Simulation summary

HSE06 run on LaIrGeN, (100) slab, roughly 10 angstroms thick, using the ordered phase's crystallographic axes finished: D(E) averaged from about 0.2 eV below to about 0.2 eV above E_F = 0.265 states/eV per atom
r²SCAN run on orthorhombic Sc3GaO6 (Cmc2_1), neutral oxygen vacancy (site 3 of 4), simulation box of 40 atoms finished: calculated width of the largest electronic gap close to E_F = 3.106 eV, calculated occupied-unoccupied gap = 1.149 eV
GGA-PBEsol run on Au4C6Se3S3 (P1) finished: volume = 18.2 Å³ per atom
vdW-DF-C09 run on tetragonal Mg4Co (I4/m), lithium on the magnesium site, 1 out of 20 (remark: doubtful: it includes the strain energy of another functional's geometry) finished: substitution energy E_sub = 0.24 eV
BLYP run on monoclinic Rb6Na2Au4BiSb3 (Cm) (remark: doubtful: it includes the strain energy of another functional's geometry) finished: excess enthalpy over a mechanical mixture of Pm Rb3NaAu2Sb2 and Pm Rb3NaAu2Bi2 = 2.447 meV atom⁻¹
HSE06 run on RhPt3 (R-3m), (11-20) surface, 6.9 Å film finished: calculated band gap = 0.00 eV
r2SCAN+D3(BJ) run on monoclinic ScTaO4 (P2/m), neutral tantalum vacancy, supercell size: 24 atoms, reference: pure elements (remark: doubtful: the cell, or its vacuum, may be too small for this result) finished: ΔE_f = 14.17 eV
HSE06 run on Ni2Se3S, two-dimensional (2D) nanosheet finished: ionisation energy = 5.39 eV
HSE06+D3(BJ) run on trigonal SbTe (P-3m1) finished: calculated occupied-unoccupied gap = 0.018 eV
optPBE-vdW run on tetragonal CaCoMnGe2 (I-4m2), neutral cobalt vacancy, supercell size: 25 atoms, reference: pure elements (remark: doubtful: it includes the strain energy of another functional's geometry) finished: ΔE_f = 1.27 eV
HSE06 run on rhombohedral AlBN2 (R3m), (11-20) surface plane, 4.3 Å thick layer finished: surface energy γ = 1.74 J/m2
SevenNet-l3i5+D3(BJ) (machine-learned potential) run on Ba2SeTe (Pmmn), S substituting for Se, 1 in 8 finished: substitution energy E_sub = -0.20 eV